{"compound": "Sr₂CoRuO₆", "space_group": "Cmc2₁, #36", "system": "double counting: fixed, kelvin: 600", "method": "PBEsol+DMFT at 600 K with a fixed double counting", "magnetic ions' share of the states at the poorer edge of the gap by DMFT, taken as 0 if there is no gap or a wide band sets it [%]": 0.0}
{"compound": "BaB2O4", "space_group": "Pbca", "method": "r2SCAN", "theoretical band gap [eV]": 5.25, "measured": "BaB2O4 (β, R3c): band gap 6.24 eV (single crystal, 298 K, indirect, optical absorption edge)"}